Simulation summary

pristine Cu₂O (111) facet, surface Cu atom (bonded to O; 1.1 Å below the adsorbate-free surface's top heavy atom; one of 4 alike) beside reacted SiHMe3 (split into C3H9Si (on O) and OH (with O from the slab, with no bond to the surface)), 0.81 nm⁻² coverage | r2SCAN+rVV10 (remark: another termination may be more stable; the surface is metastable, as it has a lower form; includes a rearrangement of the slab; other products may be lower) | bonded Cu–O distance: 1.89 Å